First-principles data

A sheet of CaThI6 (C2/m) (2 layers) was studied in DFT-r2SCAN, where its electron affinity (EA) equals 3.53 eV.